Calculated properties

| formula | system | theory | remark | result |
|---|---|---|---|---|
| α-quartz silica | substitutional Al on the Si site adjacent to the H interstitial (Al$_{\mathrm{Si}}$–H$_{\mathrm{i}}$), charge -1, spin 1/2, about C1 symmetry, nucleus: O with 2 Si at 1.60 to 1.61 Å, 2.34 Å from the atom with the most spin | HSE06 | this charge is never the stable one | isotropic ¹⁷O hyperfine coupling a -30.4 MHz; axial ¹⁷O hyperfine coupling b (A∥ = a + 2b) -4.12 MHz; quadrupole coupling eQVzz/h of ¹⁷O -5.61 MHz; field-gradient asymmetry η 0.09; net spin on the atom (in its Voronoi cell) 0.024 electrons; net s spin on the atom (in its PAW sphere) 0.003 electrons |
| m-hafnium oxide | substitutional C on the O site adjacent to substitutional N on the O site (C$_{\mathrm{O}}$–N$_{\mathrm{O}}$), charge 0, spin 1/2, on the O site with 4 Hf at a mean 2.20 Å and the O site with 3 Hf at a mean 2.08 Å, about C1 symmetry, nucleus: O with 3 Hf at 2.02 to 2.14 Å, 2.92 Å from the atom with the most spin | HSE06 | this charge is never the stable one | isotropic ¹⁷O hyperfine coupling a -8.77 MHz; axial ¹⁷O hyperfine coupling b (A∥ = a + 2b) -3.84 MHz; net spin on the atom (in its Voronoi cell) 0.029 electrons; net s spin on the atom (in its PAW sphere) 0.001 electrons; net p spin on the atom (in its PAW sphere) 0.017 electrons |